Calculated properties

crystal, symmetry, method, result
La3VO6, "Cmc2_1, #36", r2SCAN+U, square root of the a-axis mean-square displacement of La at 298 K 0.075 Å; rms displacement u_rms of La along [010] at T = 298 K 0.077 Å; 298 K rms displacement ⟨u_c²⟩^(1/2) of lanthanum atoms 0.072 Å; square root of the a-axis mean-square displacement of V at 298 K 0.086 Å; rms displacement u_rms of V along [010] at T = 298 K 0.077 Å; 298 K rms displacement ⟨u_c²⟩^(1/2) of vanadium atoms 0.064 Å
SrNi2V2O8, I41cd, r2SCAN+U, 298 K rms displacement ⟨u_c²⟩^(1/2) of oxygen atoms 0.090 Å; 298 K rms displacement ⟨u_⊥c²⟩^(1/2) of oxygen atoms 0.089 Å
ottemannite Sn2S3, -, r2SCAN+rVV10, square root of the a-axis mean-square displacement of Sn at 298 K 0.117 Å; rms displacement u_rms of Sn along [010] at T = 298 K 0.099 Å; 298 K rms displacement ⟨u_c²⟩^(1/2) of tin atoms 0.139 Å; square root of the a-axis mean-square displacement of S at 298 K 0.117 Å; rms displacement u_rms of S along [010] at T = 298 K 0.098 Å; 298 K rms displacement ⟨u_c²⟩^(1/2) of sulfur atoms 0.110 Å
Mg2BN2Br, "C2/c, #15", r2SCAN, square root of the a-axis mean-square displacement of Mg at 298 K 0.116 Å; rms displacement u_rms of Mg along [010] at T = 298 K 0.096 Å; 298 K rms displacement ⟨u_c²⟩^(1/2) of magnesium atoms 0.098 Å; square root of the a-axis mean-square displacement of B at 298 K 0.081 Å; rms displacement u_rms of B along [010] at T = 298 K 0.089 Å; 298 K rms displacement ⟨u_c²⟩^(1/2) of boron atoms 0.094 Å
YCuW2O8, "P2/c, #13", r2SCAN, square root of the a-axis mean-square displacement of Y at 298 K 0.102 Å; rms displacement u_rms of Y along [010] at T = 298 K 0.098 Å; 298 K rms displacement ⟨u_c²⟩^(1/2) of yttrium atoms 0.085 Å; square root of the a-axis mean-square displacement of Cu at 298 K 0.095 Å; rms displacement u_rms of Cu along [010] at T = 298 K 0.163 Å; 298 K rms displacement ⟨u_c²⟩^(1/2) of copper atoms 0.104 Å
BaCa2V2O8, R-3, r2SCAN, 298 K rms displacement ⟨u_c²⟩^(1/2) of oxygen atoms 0.092 Å; 298 K rms displacement ⟨u_⊥c²⟩^(1/2) of oxygen atoms 0.105 Å
YZnF5, "C2/c, #15", r2SCAN, square root of the a-axis mean-square displacement of Y at 298 K 0.074 Å; rms displacement u_rms of Y along [010] at T = 298 K 0.082 Å; 298 K rms displacement ⟨u_c²⟩^(1/2) of yttrium atoms 0.080 Å; square root of the a-axis mean-square displacement of Zn at 298 K 0.080 Å; rms displacement u_rms of Zn along [010] at T = 298 K 0.090 Å; 298 K rms displacement ⟨u_c²⟩^(1/2) of zinc atoms 0.087 Å
tavorite-type LiFe(SO4)F, -, r2SCAN+U, square root of the a-axis mean-square displacement of Li at 298 K 0.114 Å; rms displacement u_rms of Li along [010] at T = 298 K 0.134 Å; 298 K rms displacement ⟨u_c²⟩^(1/2) of lithium atoms 0.166 Å; square root of the a-axis mean-square displacement of Fe at 298 K 0.096 Å; rms displacement u_rms of Fe along [010] at T = 298 K 0.099 Å; 298 K rms displacement ⟨u_c²⟩^(1/2) of iron atoms 0.095 Å
WZ AlAs, -, r2SCAN, 298 K rms displacement ⟨u_c²⟩^(1/2) of aluminum atoms 0.089 Å; 298 K rms displacement ⟨u_⊥c²⟩^(1/2) of aluminum atoms 0.090 Å; 298 K rms displacement ⟨u_c²⟩^(1/2) of arsenic atoms 0.082 Å; 298 K rms displacement ⟨u_⊥c²⟩^(1/2) of arsenic atoms 0.085 Å
Zr3Pd4Bi2Sb2, "I-42m, #121", r2SCAN, 298 K rms displacement ⟨u_c²⟩^(1/2) of antimony atoms 0.072 Å; 298 K rms displacement ⟨u_⊥c²⟩^(1/2) of antimony atoms 0.084 Å
Ti2Se, Pnma, r2SCAN, square root of the a-axis mean-square displacement of Ti at 298 K 0.070 Å; rms displacement u_rms of Ti along [010] at T = 298 K 0.071 Å; 298 K rms displacement ⟨u_c²⟩^(1/2) of titanium atoms 0.068 Å; square root of the a-axis mean-square displacement of Se at 298 K 0.066 Å; rms displacement u_rms of Se along [010] at T = 298 K 0.063 Å; 298 K rms displacement ⟨u_c²⟩^(1/2) of selenium atoms 0.067 Å
Ca5Ir3O12, "P-62m, #189", r2SCAN, 298 K rms displacement ⟨u_c²⟩^(1/2) of calcium atoms 0.069 Å; 298 K rms displacement ⟨u_⊥c²⟩^(1/2) of calcium atoms 0.080 Å; 298 K rms displacement ⟨u_c²⟩^(1/2) of iridium atoms 0.049 Å; 298 K rms displacement ⟨u_⊥c²⟩^(1/2) of iridium atoms 0.057 Å; 298 K rms displacement ⟨u_c²⟩^(1/2) of oxygen atoms 0.071 Å; 298 K rms displacement ⟨u_⊥c²⟩^(1/2) of oxygen atoms 0.077 Å